two-step (AB) thermal ALD of Co on single-crystal Co(0001), A = Co(CO)<sub>3</sub>(NO), B = O<sub>2</sub>, doses: 10 Pa for 2 s then 100 Pa for 10 s, with 5 s purges by a mean-field microkinetic model on optB88-vdW//rev-vdW-DF2 (worse than guessing on published processes) (remark: this model missed its lab check; the growth of metal is probably false, as such processes give oxides; the model has no sink for the precursor's carbon, so any that stays limits growth; unlimited, CVD-like growth from an endless supply of gas, with solid CoN (which is unstable to its elements at 300 °C, and so stands for an impure film) favoured; the precursor alone deposits more if its residues can form a compound) => net growth per cycle of cobalt at a deposition temperature of 300 °C 23 atoms/nm², net growth per cycle of cobalt at a deposition temperature of 400 °C 1300 atoms/nm²
three-step thermal ALD of CoSi<sub>2</sub> on cobalt/silicon-terminated CoSi<sub>2</sub>(110) with Co(acac)2, Si<sub>2</sub>Cl<sub>6</sub> and H<sub>2</sub> pulsed in that order, doses: 10 Pa for 2 s then 100 Pa for 10 s then 100 Pa for 10 s, with 5 s purges, acac: acetylacetonate by a mean-field microkinetic model on rev-vdW-DF2 (worse than guessing on published processes) (remark: this model missed its lab check; the model has no sink for the precursor's carbon, so any that stays limits growth; some by-products' volatility is assumed; saturation is unsure, as dense layers rebuild the surface; no growth of CoSi2, with solid SiO2 favoured; that may be false, as this functional puts deposition too far uphill; not yet steady) => net growth per cycle of cobalt at a deposition temperature of 300 °C 0.00 atoms/nm², net growth per cycle of silicon at a deposition temperature of 300 °C 0.0095 atoms/nm²